SrZn₂InGa (space group Imm2); MACE-MPA-0 (machine-learned potential); Hill shear modulus: 25.68 GPa; Young's modulus (Voigt–Reuss–Hill average): 64.58 GPa; ν (Hill average): 0.258; longitudinal sound speed in the polycrystalline material: 3.656 km s⁻¹; polycrystalline shear wave velocity: 2.090 km s⁻¹; θD^el: 243.9 K
Au₈Ag₃Ga₂ (space group Cmmm), neutral native gold interstitial (Auᵢ), calculated in a cell of 26 atoms; DFT (r2SCAN); largest displacement magnitude among host-lattice atoms: 0.163 Å
MgAgLa4HgSn (space group Pmmm); DFT (r2SCAN); calculated band gap: 0.00 eV
MgZn₅Te₆ (space group P3m1), arsenic dopant on a tellurium site (As_Te) (site 5 of 6), 1 in every 18 substituted; DFT (r2SCAN); cell parameter a: 4.321 Å; cell parameter along the c axis: 21.50 Å; average bond length at the dopant site (4 nearest neighbors): 2.422 Å; volume change per atom: -1.490 %
Ti₃Sb (space group I4/mcm), (101) surface, 11.6 Å slab; DFT (LDA); density of states within about 0.2 eV of the Fermi energy: 1.137 states/eV per atom
InGa₃N₂Sb₂ (space group C2), cadmium dopant on an indium site (Cd_In), 1 in every 4 substituted; hybrid DFT (HSE06); density of states within about 0.4 eV of the Fermi energy: 0.123 states/eV per atom
IrPTe (space group Pbca); PET-MAD-S 1.6+D3(BJ) (machine-learned potential); enthalpy of formation: -0.59 eV atom⁻¹
AgNi₅Te₈ (space group I-4m2), neutral nickel-site vacancy (V_Ni) (6-fold site), 28-atom simulation cell, with respect to the elemental phases; r2SCAN+rVV10 (remark: doubtful: it includes the strain energy of another functional's geometry); ΔEf: 1.42 eV
VIrCuGa, (110)-oriented film, ~10 Å thick, outermost Cu replaced by Ag; DFT (r2SCAN); total magnetic moment per atom: 0.20 Bohr magnetons per atom
Ti₂Al₅ (space group C2/m), (100) surface, 5.7 Å slab; DFT (LDA); E_vac − EF: 3.43 eV
In₃Ga₂AlP₆ (space group Pm), neutral gallium-site vacancy (V_Ga) (site 2 of 2), 24-atom simulation cell, with respect to the elemental phases; DFT (PBEsol); ΔEf: 4.39 eV
Rb₃NbS₂Te₂ (space group Fmm2); hybrid DFT (HSE06); average volume per atom: 39.8 A^3/atom